Simulation summary

1. bare (110) face of tungsten, reaction MoCl5 → MoCl4* + Cl* at a full inhibitor layer of phenylphosphonic acid (bound by PhPO3H2 → PC6H6O3* + ½ H2; 2.0 per nm²), 1.48 nm² cell, gas at 10 Pa: transition-state theory on optB88-vdW//r2SCAN+rVV10 (remark: not checked against measurements; from a constrained structure, not a true saddle; the adsorbed precursor is ionized, so this holds only at about one per cell; with estimated vibrations) log10(net TOF / s⁻¹) at 250 °C, without competing reactions -16.8, log10(net TOF / s⁻¹) at 400 °C, without competing reactions -10.5, log10(net TOF / s⁻¹) at 550 °C, without competing reactions -6.5
2. bare (0001) face of ruthenium, reaction [C5H7O2]* + HfCp2Me2 → Me* + [C5H7O2]Hf(C5H5)2Me* (HfCp2Me2 = bis(cyclopentadienyl)dimethylhafnium) at a full inhibitor layer of acetylacetone (enol) (bound by Hacac → C5H7O2* + ½ H2; 2.5 per nm²), less one molecule per cell,, 1.57 nm² cell: optB88-vdW//r2SCAN+rVV10 (remark: not checked against measurements; from a constrained structure, not a true saddle) transition-state energy relative to the separated reactants -0.38 eV, surface reaction barrier starting from the adsorbed state 0.74 eV